First-principles data

Ta₂C (space group P3̄m1), Zr diffusion by exchange with a vacancy, substituting for Ta, as a complex with a vacant Ta site by optB86b-vdW on r²SCAN geometries (remark: the same calculation in r2SCAN missed its lab check) => Q at fixed vacancy concentration 3.11 eV
cubic Y2O3 (space group Ia-3), Al on Y's site next to Hf on Y's site, charge 0, spin 1/2, on the Y site with 6 O at a mean 2.28 Å and the Y site with 6 O at a mean 2.28 Å, about C1 symmetry, nucleus: Y with 6 O at 2.24 to 2.52 Å, with the most spin by r²SCAN on HSE06 geometries => atomic spin population (Voronoi partitioning) 0.204 electrons
clean Rh(111), ordered monolayer of the carboxylic acid C7H6O2 (R-COOH → RCOO* + ½ H2, R = phenyl) by r²SCAN+rVV10 on rev-vdW-DF2 geometries (remark: not checked against measurements; a small difference, which magnifies errors) => ΔE_rxn per additional molecule for a coverage change from 3.22 to 4.02 nm⁻² (exothermic if negative) -1.9 eV, ΔE_rxn per additional molecule for a coverage change from 4.02 to 4.60 nm⁻² (exothermic if negative) -1.3 eV
VN (space group P6̄m2), Pd diffusion by exchange with a vacancy, substitutional on the V site, paired with a V vacancy, chemical potentials limited by the elemental phases or spontaneous vacancy formation, competing compounds neglected by PBEsol on r²SCAN geometries (remark: the same calculation in r2SCAN missed its lab check; a structure wasn't relaxed in its final electronic state; diffusion in real samples may be far faster) => Ea for diffusion, equilibrium cv, V-rich 7.22 eV, Ea for diffusion, equilibrium cv, N-rich 4.46 eV